crystal; symmetry; system; method; remark; result
Cs2KNiF6; Fm-3m; substitutional Sr impurity at the Cs site (SrCs), site fraction 1/8; r2SCAN+rVV10; doubtful; energy of substitution -4.35 eV
MgCu2GeTe4; I-42m; substitutional Cd impurity at the Cu site (CdCu), site fraction 1/8; DFT (LDA); -; "calculated width of the largest electronic gap close to E_F 0.570 eV; calculated E_LUMO − E_HOMO 0.000 eV"
ScAg2InO4; P-3m1; -; DFT-PBEsol; -; formation energy from the elements -1.69 eV/atom
Pd2TeSe6; P-31m; substitutional Ni impurity at the Pd site (NiPd), site fraction 1/6; r2SCAN+SOC; -; DOS within ~0.4 eV of E_F 0.482 states/eV per atom
(110) V8Ru surface; I4/mmm; 6.3 Å slab; r2SCAN+SOC; doubtful; DOS within ~0.2 eV of E_F 1.297 states/eV per atom
Sc2CuS; -; (110)-oriented film, thickness: approx. 10 Å, indexing: ordered cell, substitution: Lu for outermost Sc; DFT-r2SCAN; -; work function Φ 2.98 eV
(11-20) RuIr3 surface; R-3m; 8.1 Å slab; DFT (LDA); -; calculated energy band gap 0.00 eV
KNa2Au3C6; C2/m; -; DFT (LDA); -; directionally averaged hole effective mass (harmonic mean) 0.764 m_e
K2TlInO4; P2/m; substitutional Zn impurity at the In site (ZnIn), site fraction 1/4; PBE0; -; "calculated width of the largest electronic gap close to E_F 1.890 eV; calculated E_LUMO − E_HOMO 1.198 eV; net μ_spin per cell 1 μB; largest atomic spin magnetic moment 0.263 μB"
In4PAsBiSb; Pm; -; PET-OMAD-S (machine-learned potential); -; formation energy from the elements -0.06 eV/atom
Ca4PbTe5; I4/mmm; -; PET-OMat-S (machine-learned potential); -; V/N 33.4 Å3/atom
Ti2SnN; -; (11-20)-oriented film, around 8 Å in thickness, indices relative to the ordered structure's axes; DFT-HSE06; -; work function Φ 3.56 eV
Nb5Si3; P63/mcm; substitutional Pt impurity at the Si site (PtSi), doped with 16.7% platinum; DFT-PBEsol; -; DOS within ~0.4 eV of E_F 0.684 states/eV per atom
InGa5N5Sb; P3m1; substitutional As impurity at the N site (AsN) (site 3 of 5), site fraction 1/15; DFT (LDA); -; DOS within ~0.4 eV of E_F 0.127 states/eV per atom
HfPdNiAl; P-6m2; -; v2-sregTM; -; DOS within ~0.4 eV of E_F 0.553 states/eV per atom
(110) TiRh5Ga4 surface; P4/mmm; 6.2 Å slab; DFT-r2SCAN; -; DOS within ~0.2 eV of E_F 0.576 states/eV per atom
RbVN2; Fd-3m; -; PET-MAD-S 1.6 (machine-learned potential); -; bulk modulus 114 GPa
Ca2MgCu2; P-3m1; neutral Cu vacancy, 30-atom cell, from the pure elements; r2SCAN+rVV10; doubtful; defect formation energy 0.03 eV
Co2Ag2CuRu; C2/m; -; DFT-PBEsol; -; calculated energy band gap 0.00 eV
(010) RuSbAs surface; P21/c; 9.6 Å slab; DFT-HSE06; doubtful: it includes the strain energy of another functional's geometry; surface energy per unit area 1.36 J/m²
half-Heusler ZrPdGe; F-43m; -; DFT (LDA); -; calculated energy band gap 0.68 eV
In6TeS2Se3; P3m1; substitutional P impurity at the S site (PS) (site 1 of 2), doped with 25% phosphorus; rVV10; doubtful; "net μ_spin per cell 0.163 μB; largest atomic spin magnetic moment 0.052 μB"
(010) eta-AuSn4 surface; Ccce; 11.8 Å slab; HSEsol; doubtful; DOS within ~0.2 eV of E_F 0.428 states/eV per atom
HfNbTi3C5; I4mm; neutral C vacancy (VC) (next to 6 Ti), 50-atom supercell; r2SCAN-L; -; DOS within ~0.4 eV of E_F 0.241 states/eV per atom